Computed values

WOCl4 adsorption on Si(100)-2×1 with a single H on each atom of every dimer, molecular adsorption, coverage 0.85 nm⁻² / r2SCAN+rVV10 (remark: the gap nearly closes, so it's sensitive to the cell and method) / shortest W-H bond length between adsorbate and surface 2.16 Å / largest change in W-Cl bond length on adsorption 0.018 Å / largest change in W-O bond length on adsorption 0.005 Å